With GFN1-xTB (tight binding), we obtain for GeSi₁₃ (No. 8) (-1.6% strain applied along the [010] axis) (remark: doubtful: the gap is so narrow that the bands may be inverted) a hole effective mass (harmonic mean over directions) of 0.288 m0.

With HSE06+D3(BJ), we obtain for GeAsSe (No. 52) a calculated minimum direct energy gap of 2.479 eV.

Calculations on InPd₆Te (No. 123) (+1% strain applied along the [110] axis) with r²SCAN yield an average transverse strain of -0.364 %.

Calculations on Ga₄SbAs₃ (No. 186) with HSE yield a mean atomic volume of 24.3 Å³ per atom.

Calculations on Mg₄Pt₂GaGe (No. 187) with mBEEF yield an E_form of -0.74 eV/atom.

With vdW-DF-cx, we obtain for PbSrPBr (No. 160) (+0.5% strain applied along the [11̄00] axis) a CBM effective mass of 0.28 m0.

Calculations on IrCu₄Al₅ (No. 123) with HSE yield a lowest zone-centre optic mode frequency (negative when imaginary) of 60.87 cm-1.

Calculations on BaPbTe₂ (No. 123) with SCAN (remark: doubtful) yield a hole effective mass (harmonic mean over directions) of 0.215 m0.

Calculations on Rb2LiNF6 (Fm-3m) with r²SCAN yield a mean atomic volume of 12.9 Å³ per atom.

With GGA-PBEsol, we obtain for Co₄Pd₃Ni₃ (No. 156) (-2% strain applied along the [112̄0] axis) a N(E) within ~0.2 eV of E_F of 1.145 states/eV per atom, a spin polarization around the Fermi energy of -67.35 %, a largest local magnetic moment (spin contribution) of 1.877 μB, a ΔE vs. the undeformed cell of 4.339 meV per atom and a uniaxial normal stress (compression negative) of -6.205 GPa.

Calculations on Ta₇Ni₆ (No. 166) with HSE12s yield a calculated band gap E_g of 0.00 eV.

Calculations on LuNb₂Al₄ (No. 139) ((001) in-plane biaxial strain of +3%) with r²SCAN yield a N(E) within ~0.2 eV of E_F of 0.509 states/eV per atom, a ΔE vs. the undeformed cell of 25.19 meV per atom and an average in-plane stress (σ_xx + σ_yy)/2 (tensile > 0) of 6.745 GPa.

Calculations on SiS₂ (No. 12) with B3LYP yield a calculated band gap E_g of 2.24 eV.

With SevenNet-0 (machine-learned potential), we obtain for CrTiNbN₃ (No. 156) ((101̄0) in-plane biaxial strain of +1.5%) a ΔE vs. the undeformed cell of 2.261 meV per atom and an average in-plane stress (σ_xx + σ_yy)/2 (tensile > 0) of 2.614 GPa.

With GGA-PBEsol, we obtain for Gd₃Pb₇ (No. 65) a density of 11.47 g cm⁻³, an average nearest-neighbor distance of 3.214 angstrom, a lattice parameter along the a axis of 4.533 angstrom, a lattice parameter b of 26.80 angstrom, a length of lattice vector c of 4.582 angstrom and a Pb-site bond length averaged over the 12 nearest neighbours of 3.425 angstrom.

Calculations on Cr₃GaC₂ (No. 194) with HISS yield a magnetic moment per atom of 1.27 μB per atom.